DFT (r2SCAN) run on Li2Ba2PSb (P-6m2), (11-20) surface, 4.7 Å film finished: EA = 1.70 eV